MoReS4, nanosheet / PBEsol / WF 4.49 eV
CuAlAsI, nanosheet, biaxial in-plane strain ε = +4.8% / PBEsol (remark: doubtful) / WF 4.51 eV
In6WSSe4, nanosheet / LDA (remark: doubtful) / WF 5.22 eV
HfTiSe4, sheet / PW91 (remark: doubtful) / WF 5.35 eV
Sn2WCrS8, nanosheet, biaxial in-plane strain ε = +4.5% / PBEsol (remark: doubtful) / WF 3.99 eV
LaBr2 (lanthanum(II) bromide), nanosheet, biaxial in-plane strain ε = +1% / r²SCAN+D3(BJ) / WF 4.00 eV
V2S3Se, nanosheet, biaxial in-plane strain ε = +1% / PBEsol (remark: doubtful) / WF 5.72 eV
Re2VS4Se2, nanosheet / rev-vdW-DF2 (remark: doubtful) / WF 4.07 eV
WSO6, nanosheet / PBEsol (remark: doubtful) / WF 9.16 eV
ZnIn2S4 (indium zinc sulfide), nanosheet / LDA (remark: doubtful) / WF 6.68 eV
TaS2 (tantalum(IV) sulfide), nanosheet / PBE / WF 5.92 eV
TiMoTe4, sheet, +2% uniaxial strain along a shortest lattice vector, other dimensions held / rev-vdW-DF2 (remark: doubtful) / WF 5.10 eV
LaI2 (lanthanum diiodide), nanosheet, biaxial in-plane strain ε = +1.6% / r²SCAN / WF 3.82 eV
WPt2Te6, nanosheet / PBEsol / WF 4.13 eV
LiTa2S4, nanosheet / r²SCAN / WF 5.89 eV
Hf4S4Te3Se, nanosheet, in the unit cell of Ti4S4Te3Se / HSE06 (remark: doubtful: this k-mesh is coarse for a metal) / WF 4.52 eV
FeBr2, sheet, +3% biaxial strain in its plane / r²SCAN / WF 5.42 eV
HfSnSe2Te2, sheet / PBEsol (remark: doubtful) / WF 5.33 eV
Ta2CTe2, nanosheet / PBE+SOC / WF 4.20 eV
VBr3 (vanadium tribromide), nanosheet, biaxial in-plane strain ε = +0.5% / PBEsol / WF 5.49 eV
ZrSnSe4, nanosheet, uniaxially strained in-plane by +4.8%, normal to a shortest lattice vector, remaining dimensions unchanged / RPBE / WF 5.90 eV
TiSeTe, nanosheet, uniaxial ε = +2% along the shortest lattice translation / LDA (remark: doubtful) / WF 5.20 eV
MoSnS2Te2, sheet, on the lattice of MoReS2Te2 / PBEsol (remark: doubtful) / WF 4.48 eV
ReSeTe, nanosheet / PBE (remark: doubtful) / WF 3.44 eV